First-principles data

trigonal HfMoC [P3m1] by MACE-MPA-0 (machine-learned potential) => elastic modulus C$_{44}$ 21.93 GPa, Poisson's ratio (Voigt–Reuss–Hill average) 0.382, aggregate compressional wave velocity V$_{P}$ 4.966 km/s, speed of sound (shear waves, polycrystal) 2.172 km/s, θ$_{D}$ from the mean sound velocity 305.5 K
rhombohedral FePdSi$_{4}$ [R$\bar{3}$m] by SevenNet-l3i5 (machine-learned potential) => elastic modulus C$_{44}$ 37.46 GPa, Poisson's ratio (Voigt–Reuss–Hill average) 0.440, aggregate compressional wave velocity V$_{P}$ 5.499 km/s, speed of sound (shear waves, polycrystal) 1.805 km/s, θ$_{D}$ from the mean sound velocity 252.3 K
cubic LuReNiAl [F$\bar{4}$3m] by PBEsol => elastic modulus C$_{44}$ 57.25 GPa, Poisson's ratio (Voigt–Reuss–Hill average) 0.361, aggregate compressional wave velocity V$_{P}$ 4.234 km/s, speed of sound (shear waves, polycrystal) 1.974 km/s, θ$_{D}$ from the mean sound velocity 265.9 K
tetragonal CdZnO$_{2}$ [P$\bar{4}$m2] by PBEsol (remark: doubtful) => elastic modulus C$_{44}$ 37.61 GPa, Poisson's ratio (Voigt–Reuss–Hill average) 0.406, aggregate compressional wave velocity V$_{P}$ 4.991 km/s, speed of sound (shear waves, polycrystal) 1.986 km/s, θ$_{D}$ from the mean sound velocity 278.6 K
trigonal Sn$_{4}$SeS$_{7}$ [P3m1] by MACE-MPA-0+D3(BJ) (machine-learned potential) => elastic modulus C$_{44}$ 12.88 GPa
Lu6AlGaO12 [R-3] by SevenNet-l3i5 (machine-learned potential) => elastic modulus C$_{44}$ 68.34 GPa, highest Gamma-point phonon wavenumber of the calculated cell 626.5 cm^-1, mixing energy relative to Lu$_{3}$AlO$_{6}$ and Lu$_{3}$GaO$_{6}$ in the R$\bar{3}$ structure -5.482 meV atom⁻¹, Poisson's ratio (Voigt–Reuss–Hill average) 0.309, aggregate compressional wave velocity V$_{P}$ 5.451 km/s, speed of sound (shear waves, polycrystal) 2.867 km/s
hexagonal HfZr$_{3}$Nb$_{4}$N$_{8}$ [P$\bar{6}$m2] by PET-MAD-S 1.6 (machine-learned potential) => elastic modulus C$_{44}$ 160.7 GPa, highest Gamma-point phonon wavenumber of the calculated cell 669.3 cm^-1, mixing energy relative to HfNbN$_{2}$ and ZrNbN$_{2}$ in the P$\bar{6}$m2 structure -0.827 meV atom⁻¹, Poisson's ratio (Voigt–Reuss–Hill average) 0.208, aggregate compressional wave velocity V$_{P}$ 7.444 km/s, speed of sound (shear waves, polycrystal) 4.521 km/s
trigonal CoZnTe$_{2}$ [P$\bar{3}$m1] by SevenNet-l3i5 (machine-learned potential) => elastic modulus C$_{44}$ 21.76 GPa, Poisson's ratio (Voigt–Reuss–Hill average) 0.338, aggregate compressional wave velocity V$_{P}$ 3.536 km/s, speed of sound (shear waves, polycrystal) 1.751 km/s, θ$_{D}$ from the mean sound velocity 215.1 K
rhombohedral TaW$_{3}$ [R$\bar{3}$m] by EAM (force field) => elastic modulus C$_{44}$ 125.7 GPa, Poisson's ratio (Voigt–Reuss–Hill average) 0.297, aggregate compressional wave velocity V$_{P}$ 4.932 km/s, speed of sound (shear waves, polycrystal) 2.650 km/s, θ$_{D}$ from the mean sound velocity 347.6 K
tetragonal HfZrGe$_{2}$O$_{8}$ [I$\bar{4}$m2] by SevenNet-l3i5+D3(BJ) (machine-learned potential) => elastic modulus C$_{44}$ 80.94 GPa, highest Gamma-point phonon wavenumber of the calculated cell 872.3 cm^-1
trigonal In$_{2}$CS [P3m1] by PET-MAD-S 1.6 (machine-learned potential) => elastic modulus C$_{44}$ 17.45 GPa, Poisson's ratio (Voigt–Reuss–Hill average) 0.308, aggregate compressional wave velocity V$_{P}$ 4.571 km/s, speed of sound (shear waves, polycrystal) 2.410 km/s, θ$_{D}$ from the mean sound velocity 291.2 K
rhombohedral Al$_{8}$P$_{4}$SbAs$_{3}$ [R3m] by PET-MAD-S 1.6 (machine-learned potential) => elastic modulus C$_{44}$ 35.71 GPa, highest Gamma-point phonon wavenumber of the calculated cell 409.7 cm^-1, mixing energy relative to Al$_{2}$PAs and Al$_{2}$PSb in the R3m structure 11.49 meV atom⁻¹
rhombohedral Hf$_{3}$Ti$_{2}$CN$_{4}$ [R3m] by MACE-MPA-0 (machine-learned potential) => elastic modulus C$_{44}$ 169.1 GPa, Poisson's ratio (Voigt–Reuss–Hill average) 0.248
tetragonal HfZr$_{2}$N$_{3}$ [I4/mmm] by SevenNet-l3i5 (machine-learned potential) => elastic modulus C$_{44}$ 99.60 GPa, Poisson's ratio (Voigt–Reuss–Hill average) 0.287, aggregate compressional wave velocity V$_{P}$ 6.668 km/s, speed of sound (shear waves, polycrystal) 3.644 km/s, θ$_{D}$ from the mean sound velocity 527.4 K
chalcopyrite Ga$_{2}$PAs [I$\bar{4}$2d] by PBEsol => elastic modulus C$_{44}$ 61.16 GPa, Poisson's ratio (Voigt–Reuss–Hill average) 0.241, theoretical Vickers hardness (H$_{v}$, empirical model) 7.256 GPa, aggregate compressional wave velocity V$_{P}$ 5.433 km/s, speed of sound (shear waves, polycrystal) 3.172 km/s, θ$_{D}$ from the mean sound velocity 377.7 K
tetragonal GeC$_{3}$ [P$\bar{4}$m2] by GFN1-xTB (tight binding) => elastic modulus C$_{44}$ 230.6 GPa